Simulation summary

PET-MAD-S 1.6 (machine-learned potential) run on Hf2Zr2Al3 (P6/mmm), Ti substituting for Zr, 1 in 12 finished: substitutional energy = 0.6 eV
MACE-MPA-0 (machine-learned potential) run on tetragonal CuCs5O2Te (P4/mmm, no. 123), zinc-on-copper substitution, 1/4 substitution finished: substitutional energy = -0.1 eV
r2SCAN+rVV10 run on Ni2SiO4 spinel, platinum-on-nickel substitution, 1/8 substitution (remark: doubtful: it includes the strain energy of another functional's geometry) finished: substitutional energy = 4.5 eV
HSE run on monoclinic HfY2O5 (C2/c, no. 15), tantalum-on-hafnium substitution, 1/4 substitution finished: substitutional energy = 3.1 eV
GGA-PBEsol run on Si-III, tungsten substitutional, 1/64 substitution finished: substitutional energy = 2.4 eV
vdW-DF2 run on rhombohedral perovskite AlBiO3, phosphorus-on-aluminum substitution, 1/8 substitution (remark: doubtful: it includes the strain energy of another functional's geometry) finished: substitutional energy = 6.1 eV
r²SCAN run on cubic Na4HF3 (Pm-3m, no. 221), lithium-on-sodium substitution (next to 4 F and 2 H), 1/16 substitution finished: substitutional energy = -0.1 eV
LDA run on Mo3VSe8 (P-6m2), Ga substituting for Mo (site 2 of 2), 1 in 9 (remark: doubtful: it includes the strain energy of another functional's geometry) finished: substitutional energy = 3.9 eV
MACE-MPA-0 (machine-learned potential) run on rhombohedral BiInTe2 (R3m, no. 160), cadmium-on-indium substitution, 1/7 substitution finished: substitutional energy = 0.3 eV
HSE run on Fe8Al (I4/mmm), Co substituting for Fe (next to 1 Al and 13 Fe), 1 in 24 (remark: doubtful: it includes the strain energy of another functional's geometry) finished: substitutional energy = -0.6 eV
SG4 run on monoclinic ordered Sn0.1875Si0.3125Ge0.5 (Pm, no. 6), boron-on-silicon substitution (site 3 of 5), 1/10 substitution (remark: doubtful: it includes the strain energy of another functional's geometry) finished: substitutional energy = 1.0 eV
r2SCAN-L run on orthorhombic IrTa (Pmma, no. 51), gold-on-iridium substitution (site 1 of 2), 1/12 substitution (remark: doubtful: it includes the strain energy of another functional's geometry) finished: substitutional energy = 1.4 eV
GGA-PBEsol run on ZrFe4Au (F-43m), Al substituting for Fe, 1 in 16 finished: substitutional energy = -0.7 eV
r2SCAN+SOC run on tetragonal Ta4N5 (I4/m, no. 87), boron-on-nitrogen substitution (5-fold site), 1/20 substitution (remark: doubtful: it includes the strain energy of another functional's geometry) finished: substitutional energy = 2.1 eV
HSE run on Ba3Ga2Si2 (C2/m), Ge substituting for Si, 1 in 10 (remark: doubtful: it includes the strain energy of another functional's geometry) finished: substitutional energy = -0.4 eV
HSE run on CaO, gold-on-calcium substitution, 1/16 substitution (remark: doubtful: it includes the strain energy of another functional's geometry) finished: substitutional energy = 7.7 eV
rMS-RPBEl run on tetragonal zircon VBiO4, yttrium-on-bismuth substitution, 1/6 substitution (remark: doubtful: it includes the strain energy of another functional's geometry) finished: substitutional energy = -6.7 eV
r²SCAN run on rhombohedral TaLaBa2O6 (R-3, no. 148), lutetium-on-tantalum substitution, 1/4 substitution (remark: doubtful) finished: substitutional energy = 4.4 eV
r2SCAN+D3(BJ) run on B-Ta2O5, selenium-on-tantalum substitution, 1/12 substitution finished: substitutional energy = 10.0 eV
PET-OMat-S (machine-learned potential) run on K3NbO8 (I-42m), Ba substituting for K (8-fold site), 1 in 12 finished: substitutional energy = -2.1 eV
PBEsol+D3(BJ) run on tetragonal AlGaIn2Sb4 (P-4m2, no. 115), thallium-on-indium substitution (site 2 of 3), 1/8 substitution (remark: doubtful: it includes the strain energy of another functional's geometry) finished: substitutional energy = 0.5 eV
r²SCAN run on tetragonal Ga2Mg6Sr (P4/mmm, no. 123), indium-on-magnesium substitution (site 1 of 3), 1/24 substitution finished: substitutional energy = -0.5 eV
r2SCAN+rVV10 run on monoclinic ZrPbK2Se4 (P2/m, no. 10), phosphorus-on-selenium substitution (6-fold site), 1/16 substitution (remark: doubtful: it includes the strain energy of another functional's geometry) finished: substitutional energy = 1.9 eV
r²SCAN run on tetragonal Al3Ru2 (I4/mmm, no. 139), molybdenum-on-aluminum substitution (next to 6 Al and 8 Ru), 1/15 substitution (remark: doubtful: it includes the strain energy of another functional's geometry) finished: substitutional energy = 1.2 eV